DFT results

ZrPdTe₄ (P3̄m1), neutral antisite Te on the Zr sublattice (TeZr), supercell of 24 atoms
functional: r2SCAN+rVV10
density of states within about 0.4 eV of the Fermi energy: 0.386 states/eV per atom